Simulation summary

| crystal | case | functional | remark | result |
|---|---|---|---|---|
| 4H-silicon carbide | silicon-site manganese (Mn_Si), 4H polytype, charge +1, spin 1, on the hexagonal site of Si, about C3v symmetry, nucleus: C with 4 Si at 1.88 to 1.90 Å, 4.73 Å from the atom with the most spin, mean of 3 alike | HSE | may be spin-contaminated | ¹³C isotropic hyperfine parameter a_iso -0.77 MHz; dipolar ¹³C hyperfine coupling constant T (A∥ = a_iso + 2T) -0.40 MHz; integrated spin magnetization in the atom's Voronoi volume -0.011 electrons; integrated p spin density inside the atomic PAW sphere -0.007 electrons |
| a-InGaZnO4 (cooling rate 3 K/ps) | O atom (bonded to 1 In, 1 Ga and 1 Zn at 1.87 to 2.12 Å), defect-free, quenched sample 3 | r²SCAN | such values missed their lab check; a learned potential made the glass | ¹⁷O quadrupolar coupling constant C_Q 3.36 MHz; asymmetry parameter of the nuclear quadrupole interaction 0.40 |
| gas-phase reaction SnMe3(NHMe) → SnHMe3 + HN=CH2 | - | transition-state theory on ωB97M(2)//PBE0-D3(BJ) | not checked against measurements | log10 of the high-pressure-limit rate constant in s⁻¹ at 200 °C -16.5; log10 of the high-pressure-limit rate constant in s⁻¹ at 300 °C -11.3; log10 of the high-pressure-limit rate constant in s⁻¹ at 400 °C -7.7 |
| gas-phase dissociative ionization e⁻ + Te(SiMe3) → Te⁺ + SiMe3 + 2 e⁻ | - | r2SCAN-D4//ωB97X-D3(BJ) | not checked against measurements | reaction threshold energy from thermochemistry at 0 K 11.87 eV |